vdW-DF-cx run on TaNb2WSe8 [Imm2] finished: energy of formation = -0.78 eV/atom
r2SCAN+rVV10 run on RbGd2AlTa2O10 [P21/c] finished: energy of formation = -3.37 eV/atom
r2SCAN meta-GGA run on alpha-AlF3 finished: energy of formation = -3.89 eV/atom; vs experiment: formation enthalpy = -1504 kJ/mol, or -3.897 eV/atom (298 K)
r2SCAN meta-GGA run on MgInF5 [C2/c] finished: energy of formation = -3.23 eV/atom
HSE06 hybrid DFT run on Mg3Sc2O6 [C2/m] finished: energy of formation = -3.15 eV/atom
revTPSS run on Ta4VC5 [I4/m] finished: energy of formation = -0.65 eV/atom
r2SCAN meta-GGA run on Ni2Pt4Si3 [I4/mmm] finished: energy of formation = -0.64 eV/atom
r2SCAN meta-GGA run on ScHf7Pt8Ge8 [F-43m] finished: energy of formation = -1.07 eV/atom
r2SCAN+rVV10 run on PtInSn [F-43m] finished: energy of formation = -0.56 eV/atom
r2SCAN meta-GGA run on c-Zr3N4 [I-43d] finished: energy of formation = -1.75 eV/atom
r2SCAN meta-GGA run on Ag5Cu2I8 [P-42m] finished: energy of formation = -0.26 eV/atom
r2SCAN meta-GGA run on Ca5Pd2Ge [I4/mcm] finished: energy of formation = -0.63 eV/atom
r2SCAN meta-GGA run on Ag2Ru2O7 [Imma] finished: energy of formation = -0.73 eV/atom
r2SCAN+rVV10 run on Sc31As10S30 [P-1] finished: energy of formation = -1.99 eV/atom
r2SCAN+rVV10 run on Li6ZnGe3Te2S8 [C2] finished: energy of formation = -0.94 eV/atom
r2SCAN meta-GGA run on Co2SeS3 [P212121] finished: energy of formation = -0.39 eV/atom
r2SCAN meta-GGA run on MoCoP [P-62m] finished: energy of formation = -0.55 eV/atom
r2SCAN+rVV10 run on Ag2In2TeS3 [C2] finished: energy of formation = -0.48 eV/atom
r2SCAN+rVV10 run on Ca2Hg5In [Amm2] finished: energy of formation = -0.44 eV/atom
vdW-DF3-opt2 run on TiW17S36 [P-6m2] finished: energy of formation = -0.92 eV/atom
r2SCAN meta-GGA run on Sc2Mg2Zr2Nb4NiAl9 [R-3m] finished: energy of formation = -0.42 eV/atom
HSE06 hybrid DFT run on PbTiSiO5 [C2/c] finished: energy of formation = -2.56 eV/atom
r2SCAN+U run on Bi17W3O34 [P1] finished: energy of formation = -1.55 eV/atom
r2SCAN meta-GGA run on NiCu2Au13 [I4/mmm] finished: energy of formation = 0.02 eV/atom
r2SCAN+rVV10 run on TlScW2O8 [P-3m1] finished: energy of formation = -2.50 eV/atom
r2SCAN meta-GGA run on Ca8Mg7Ge9O32 [P1] finished: energy of formation = -2.59 eV/atom
r2SCAN+rVV10 run on CsScPt3 [P-3m1] finished: energy of formation = -0.68 eV/atom
r2SCAN meta-GGA run on La2InGe2 [P4/mbm] finished: energy of formation = -0.87 eV/atom
r2SCAN meta-GGA run on monoclinic Sm2O3 finished: energy of formation = -3.72 eV/atom; vs experiment: formation enthalpy = -433.9 kcal/mol, or -3.763 eV/atom (monoclinic, 298.15 K)
r2SCAN meta-GGA run on FePSe [P21/c] finished: energy of formation = -0.26 eV/atom
r2SCAN meta-GGA run on ScInAl2O6 [P21/m] finished: energy of formation = -3.05 eV/atom
r2SCAN meta-GGA run on ScTi3Sn7SbO16 [P21] finished: energy of formation = -2.22 eV/atom